Computed values

LaCe2In2 (Imm2), +1.6% uniaxial strain along [100] / PBEsol / maximum first-shell bond length around lanthanum 3.842 Å / average lateral strain -0.691 %
La3Ni2Sn7 (Cmmm), -2.4% uniaxial strain along [010] / r²SCAN / maximum first-shell bond length around lanthanum 3.645 Å / average lateral strain 0.624 %
Co₄Ga₂LaY₂ (C2/m), uniaxially strained by +2.25% along [001] / r²SCAN / maximum first-shell bond length around lanthanum 2.681 Å
AgCoLa₂ (P2₁/m), uniaxially strained by -0.75% along [010] / r²SCAN / maximum first-shell bond length around lanthanum 2.964 Å
La₂NiSb (Pnma), uniaxially strained by +1% along [001] / r²SCAN / maximum first-shell bond length around lanthanum 2.994 Å / average lateral strain -0.289 %
Ba3CaLa2N4 (Pm), at 6 GPa / r²SCAN / maximum first-shell bond length around lanthanum 2.656 Å / volume strain εV -14.26 %
InLa₂O₆Sc (P2₁/c), at a pressure of 6 GPa / HSE06 / maximum first-shell bond length around lanthanum 2.912 Å / volume strain εV -3.355 %
La5Nb2O12 (C2/m), +1.5% uniaxial strain along [100] / r²SCAN / maximum first-shell bond length around lanthanum 2.562 Å / average lateral strain -0.482 %
orthorhombic CuLa₂O₄, biaxially strained by -3% in the (001) plane / r²SCAN / maximum first-shell bond length around lanthanum 2.662 Å / strain along the (001) plane normal 3.800 %
LaAg5Se4 (C2/m), +0.8% biaxial strain in the (100) plane / r²SCAN / maximum first-shell bond length around lanthanum 3.083 Å / strain along the (100) plane normal -0.837 %
Au₄La₂Pd₃ (Fmmm) / r²SCAN / maximum first-shell bond length around lanthanum 3.661 Å
La₃Mg₂Sn (Cmmm), uniaxially strained by +1.2% along [010] / r²SCAN / maximum first-shell bond length around lanthanum 3.981 Å / average lateral strain -0.321 %